First-principles data

With HSE06 at r²SCAN's lattice, we obtain for the (C_O–Zr_Al) defect complex in alpha-Al₂O₃ (q = -1, point group C1) an average distance between the defect C atom and 2 neighboring Al atoms of 1.870 Å.